DFT results

| Formula | Method | Remark | Separated-electrode WF [eV] |
|---|---|---|---|
| film of crystalline Nb₃HfC₄ on HfO₂, with 7 interfacial O atoms per nm² | r²SCAN | a learned potential made the glass | 5.490 |